Simulation summary

## SnSi2Ge3 in P3m1, trigonal, neutral Si monovacancy (V(Si)) (site 2 of 4), 48-atom supercell
r²SCAN results
mean outward shift of the defect site's first shell of neighbours: -0.569 Å
largest shift of a host atom: 2.099 Å

## Cd5ZnSSe5 in Pm, monoclinic, Al substituting for Cd (Al(Cd)) (site 1 of 5), doped with 20% aluminum
PBE results
computed widest gap near the Fermi level: 0.509 eV
computed gap between filled and empty levels: 0.000 eV